compound	case	functional	remark	result
low-density a-InGaZnO4 (ρ = 4.75 g/cm³)	O atom (neighbours Ga at 1.82 Å (which has 4 O), Ga at 1.88 Å (4 O), In at 2.22 Å (4 O); 4.44 Å from the defect) at interstitial H (charge 0; as a hydroxyl; nearest metals Ga at 2.4 Å, Zn at 2.6 Å, In at 2.7 Å, Ga at 3.2 Å and Zn at 3.2 Å)	LAK on r2SCAN geometries	a learned potential made the glass; it may ionize in a larger cell	s-like net spin within the atom's PAW radius 0.008 electrons; on-site p spin magnetisation within the PAW radius 0.032 electrons
amorphous oxide of Ga and Zn in the atomic ratio 5:1	O atom (neighbours Ga at 1.87 Å (which has 3 O), Ga at 1.90 Å (5 O), Zn at 1.94 Å (3 O); 2.88 Å from the defect) at an O vacancy with one H 2.9 Å away (charge 0; as H on metal; the missing O was bonded to 3 Ga; the metals nearest to the vacant site are Ga at 1.7 Å, Ga at 1.8 Å, Ga at 2.2 Å, Ga at 3.4 Å and Ga at 3.4 Å)	r²SCAN	a learned potential made the glass; this form is never the stable one in HSE06	s-like net spin within the atom's PAW radius 0.008 electrons; on-site p spin magnetisation within the PAW radius 0.073 electrons
amorphous oxide of Ga and Zn in the atomic ratio 1:2	O atom (neighbours Ga at 1.84 Å (which has 4 O), Ga at 1.88 Å (3 O), Ga at 1.92 Å (4 O); 3.19 Å from the defect) at an O vacancy holding one H (charge 0; as H on metal; the missing O was bonded to 1 Ga and 2 Zn; nearest metals Zn at 1.2 Å, Ga at 1.7 Å, Zn at 2.5 Å, Zn at 3.3 Å and Ga at 3.4 Å)	LAK on r2SCAN geometries	a learned potential made the glass; it may ionize in a larger cell; this form is never the stable one in HSE06	s-like net spin within the atom's PAW radius 0.004 electrons; on-site p spin magnetisation within the PAW radius 0.038 electrons
amorphous In-Ga-Zn oxide (In:Ga:Zn = 1:1:2)	Zn atom (neighbours O at 1.91, 2.01 and 2.06 Å; H at 1.63 Å; nearest metal Zn at 2.78 Å; 1.63 Å from the defect) at an O vacancy holding one H (charge 0; as H on metal; the missing O was bonded to 1 In and 2 Zn; nearest metals Zn at 1.7 Å, Zn at 2.0 Å, In at 2.3 Å, Zn at 3.0 Å and Zn at 3.1 Å)	HSE06 on r2SCAN geometries	a learned potential made the glass; this form is never the stable one in HSE06	s-like net spin within the atom's PAW radius 0.003 electrons; on-site p spin magnetisation within the PAW radius 0.005 electrons; d-orbital spin population in the atom's PAW sphere 0.000 electrons
amorphous In-Ga-Zn oxide (In:Ga:Zn = 4:1:1)	In atom (neighbours O at 2.10, 2.11, 2.15 and 2.19 Å; nearest metal In at 3.26 Å; 2.07 Å from the defect) with the most spin in its sphere at an O vacancy with one H 2.9 Å away (charge 0; as H on metal; the missing O was bonded to 3 In and 1 Zn; the metals nearest to the vacant site are In at 2.1 Å, In at 2.2 Å, Zn at 2.3 Å, In at 2.3 Å and In at 3.6 Å)	LAK on r2SCAN geometries	a learned potential made the glass; it may ionize in a larger cell; this form is never the stable one in HSE06	s-like net spin within the atom's PAW radius 0.099 electrons; on-site p spin magnetisation within the PAW radius 0.052 electrons; d-orbital spin population in the atom's PAW sphere 0.004 electrons
amorphous oxide of In and Ga in the atomic ratio 1:5	O atom (neighbours Ga at 1.84 Å (which has 4 O), Ga at 1.88 Å (5 O), In at 2.09 Å (4 O); 2.92 Å from the defect) at an O vacancy with one H 3.9 Å away (charge 0; as H on metal; the missing O was bonded to 1 In and 2 Ga; the metals nearest to the vacant site are Ga at 1.8 Å, In at 1.8 Å, Ga at 2.3 Å, In at 3.3 Å and Ga at 3.5 Å)	LAK on r2SCAN geometries	a learned potential made the glass; this form is never the stable one in HSE06	s-like net spin within the atom's PAW radius 0.006 electrons; on-site p spin magnetisation within the PAW radius 0.061 electrons
amorphous In-Ga-Zn oxide (In:Ga:Zn = 2:1:1)	In atom (neighbours O at 2.09, 2.10, 2.10, 2.14 and 2.17 Å; nearest metal Zn at 3.02 Å; 4.47 Å from the defect) at an O vacancy holding one H (charge 0; as H on metal; the missing O was bonded to 1 In, 1 Ga and 1 Zn; nearest metals Ga at 1.7 Å, Zn at 1.9 Å, In at 2.5 Å, In at 3.7 Å and In at 3.9 Å)	HSE06 on r2SCAN geometries	a learned potential made the glass; it may ionize in a larger cell; this form is never the stable one in HSE06	s-like net spin within the atom's PAW radius 0.002 electrons; on-site p spin magnetisation within the PAW radius 0.001 electrons; d-orbital spin population in the atom's PAW sphere 0.001 electrons
Ga2O3 in the amorphous phase	Ga atom (neighbours O at 1.87, 1.88, 1.93, 1.94 and 2.11 Å; nearest metal Ga at 2.85 Å; 3.89 Å from the defect) at an O vacancy holding one H (charge 0; as H on metal; the missing O was bonded to 3 Ga; nearest metals Ga at 1.6 Å, Ga at 1.8 Å, Ga at 2.3 Å, Ga at 3.3 Å and Ga at 3.7 Å)	LAK on r2SCAN geometries	a learned potential made the glass; this form is never the stable one in HSE06	s-like net spin within the atom's PAW radius 0.003 electrons; on-site p spin magnetisation within the PAW radius 0.001 electrons; d-orbital spin population in the atom's PAW sphere 0.001 electrons
amorphous oxide of Ga and Zn in the atomic ratio 1:5	Zn atom (neighbours O at 1.93, 1.95, 1.97 and 2.07 Å; nearest metal Zn at 2.71 Å; 3.67 Å from the defect) at an O vacancy holding one H (charge 0; as H on metal; the missing O was bonded to 4 Zn; nearest metals Zn at 1.8 Å, Zn at 1.9 Å, Zn at 2.1 Å, Zn at 2.4 Å and Zn at 3.6 Å)	r²SCAN	a learned potential made the glass; this form is never the stable one in HSE06	s-like net spin within the atom's PAW radius 0.003 electrons; on-site p spin magnetisation within the PAW radius 0.002 electrons; d-orbital spin population in the atom's PAW sphere 0.000 electrons
amorphous multicomponent oxide with In, Ga and Zn cations in a mole ratio of 4:2:3	In atom (neighbours O at 2.09, 2.10, 2.11, 2.13 and 2.21 Å; nearest metal Zn at 2.97 Å; 5.12 Å from the defect) at an O vacancy holding one H (charge 0; as H on metal; the missing O was bonded to 1 In, 1 Ga and 2 Zn; nearest metals Zn at 1.8 Å, Ga at 1.9 Å, Zn at 2.1 Å, In at 2.6 Å and Zn at 3.3 Å)	LAK on r2SCAN geometries	a learned potential made the glass; it may ionize in a larger cell; this form is never the stable one in HSE06	s-like net spin within the atom's PAW radius 0.006 electrons; on-site p spin magnetisation within the PAW radius 0.001 electrons; d-orbital spin population in the atom's PAW sphere 0.000 electrons
amorphous multicomponent oxide with In, Ga and Zn cations in a mole ratio of 3:2:1	In atom (neighbours O at 2.07, 2.12, 2.17 and 2.22 Å; H at 1.94 Å; nearest metal In at 3.25 Å; 1.94 Å from the defect) at an O vacancy holding one H (charge 0; as H on metal; the missing O was bonded to 2 In, 1 Ga and 1 Zn; nearest metals Zn at 1.9 Å, Ga at 2.0 Å, In at 2.5 Å, In at 3.0 Å and In at 3.6 Å)	LAK on r2SCAN geometries	a learned potential made the glass; it may ionize in a larger cell; this form is never the stable one in HSE06	s-like net spin within the atom's PAW radius 0.017 electrons; on-site p spin magnetisation within the PAW radius 0.017 electrons; d-orbital spin population in the atom's PAW sphere 0.003 electrons
amorphous multicomponent oxide with In, Ga and Zn cations in a mole ratio of 5:1:6	H atom (neighbours In at 1.78 Å (which has 4 O); nearest O at 2.45 and 2.47 Å) at an O vacancy with one H 2.7 Å away (charge 0; as H on metal; the missing O was bonded to 2 In and 2 Zn; the metals nearest to the vacant site are In at 2.0 Å, Zn at 2.0 Å, In at 2.2 Å, Zn at 2.7 Å and Ga at 3.6 Å)	r²SCAN	a learned potential made the glass; this form is never the stable one in HSE06	s-like net spin within the atom's PAW radius 0.018 electrons
amorphous multicomponent oxide with In, Ga and Zn cations in a mole ratio of 1:3:2	Ga atom (neighbours O at 1.78, 1.80, 1.88 and 2.01 Å; nearest metal Ga at 2.80 Å; 2.1 Å from the defect) at an O vacancy (charge +1; the missing O was bonded to 3 Ga; nearest metals Ga at 2.1 Å, Ga at 2.5 Å, Ga at 2.6 Å, Zn at 2.7 Å and Ga at 3.5 Å)	HSE06 on r2SCAN geometries	a learned potential made the glass; this form is never the stable one in HSE06	s-like net spin within the atom's PAW radius 0.005 electrons; on-site p spin magnetisation within the PAW radius 0.006 electrons; d-orbital spin population in the atom's PAW sphere 0.001 electrons
amorphous In-Ga-Zn oxide (In:Ga:Zn = 1:1:4)	In atom (neighbours O at 2.03 and 2.05 Å; H at 2.30 Å; nearest metal Zn at 3.17 Å; 2.3 Å from the defect) with the most spin in its sphere at an O vacancy holding one H (charge 0; as H on metal; the missing O was bonded to 1 In and 2 Zn; nearest metals Zn at 1.8 Å, Zn at 1.9 Å, In at 2.5 Å, Zn at 2.8 Å and In at 3.0 Å)	r²SCAN	a learned potential made the glass; this form is never the stable one in HSE06	s-like net spin within the atom's PAW radius 0.187 electrons; on-site p spin magnetisation within the PAW radius 0.094 electrons; d-orbital spin population in the atom's PAW sphere -0.002 electrons
amorphous In-Zn oxide (In:Zn = 1:2)	Zn atom (neighbours O at 1.92, 1.98 and 1.99 Å; H at 1.63 Å; nearest metal Zn at 2.71 Å; 1.63 Å from the defect) at an O vacancy holding one H (charge 0; as H on metal; the missing O was bonded to 1 In and 3 Zn; nearest metals Zn at 2.0 Å, Zn at 2.3 Å, Zn at 2.3 Å, In at 2.4 Å and Zn at 2.7 Å)	r²SCAN	a learned potential made the glass; it may ionize in a larger cell; this form is never the stable one in HSE06	s-like net spin within the atom's PAW radius 0.003 electrons; on-site p spin magnetisation within the PAW radius 0.005 electrons; d-orbital spin population in the atom's PAW sphere 0.002 electrons
amorphous oxide of In and Zn in the atomic ratio 1:3	In atom (neighbours O at 2.10, 2.19, 2.20, 2.21 and 2.37 Å; nearest metal Zn at 3.02 Å; 2.1 Å from the defect) at an O vacancy holding one H (charge 0; as H on metal; the missing O was bonded to 1 In and 3 Zn; nearest metals Zn at 1.6 Å, In at 2.1 Å, Zn at 2.1 Å, Zn at 2.1 Å and Zn at 3.1 Å)	r²SCAN	a learned potential made the glass; it may ionize in a larger cell; this form is never the stable one in HSE06	s-like net spin within the atom's PAW radius 0.029 electrons; on-site p spin magnetisation within the PAW radius 0.021 electrons; d-orbital spin population in the atom's PAW sphere 0.005 electrons